First-principles data

[DFT-r2SCAN] Ru4MnHf5 (P4/mmm, No. 123): abs(m_spin) on Mn (SOC) = 0.22 μ_B, total spin magnetization with SOC = 0.12 μB per formula unit